PBE0-D3(BJ) gives gaseous Zn(iPr)Cl a dipole moment of 2.81 D, a HOMO energy of -7.59 eV, a theoretical HOMO-LUMO gap of 6.90 eV, a zero-point energy of 247.4 kJ/mol, a standard entropy at 298 K of 359 J/(mol K) and a harmonic wavenumber of the strongest infrared band of 3017 cm-1.

ωB97X-D3(BJ) predicts that gaseous Si(OH)(OSiH3)2(NHC6H5) has a dipole moment of 0.91 D.